Calculated properties

We ran r²SCAN+rVV10 on GeH4 adsorbed on 4H-SiC(0001), with one H on each top Si atom (coverage 1.02 per nm², intact) and found that its closest nonbonded contact between adsorbate Ge and surface H is 3.40 Å and its largest change in germanium-hydrogen bond length on adsorption is 0.002 Å.